trigonal Co4Ge2PtRu2Si2 [P3m1] by MS2 (remark: doubtful: it includes the strain energy of another functional's geometry) => enthalpy of mixing ΔH_mix from the P3m1 end members Ru2Co5Ge2Si2 and Ru2Pt5Ge2Si2 -29.90 meV per atom